At the r2SCAN+rVV10 level, orthorhombic YSi(010)/hexagonal MoSe₂(0001) shows a d_min (film–substrate) of 2.93 Å and an interface dipole potential of -1.94 eV.